DFT results

At the PBEsol ΔSCF on r2SCAN+rVV10 geometries level, a surface Ga atom (bonded to 3 N, and to O of the adsorbate; 1.9 Å below the adsorbate-free surface's top heavy atom) beside reacted O3 (split into H2NO (with NH2 from the slab, with no bond to the surface) and O2 (on Ga)) on GaN(10-10) with one NH$_2$ on each surface Ga atom and one H on each surface N atom (areal coverage of 1.01 per square nanometer) (remark: its lab check passed, but had no case like this; other products may be lower) shows a core-level Ga 2p3/2 binding-energy shift (relative to the substrate's own line) of 0.17 eV.